DFT results

With r2SCAN+rVV10, we obtain for a freestanding (001)-oriented monoclinic HfO2 (P21/c) thin film with a thickness of 6 cation layers (unpassivated slab, 2×1 in-plane supercell, 1 Y in place of Hf and 1 H interstitial per 53 Å², dopants in the second cation plane) (remark: not checked against measurements; includes a move of the H to the surface) an average effective coordination number of Y of 6.5, an average length of the bonds formed by yttrium of 2.245 angstrom, a ⟨q_Bader⟩ of Y of 2.24 e, a shortest d(Y–H) of 4.22 angstrom and a mean Δ(bond vector) far from dopants of 0.01 angstrom.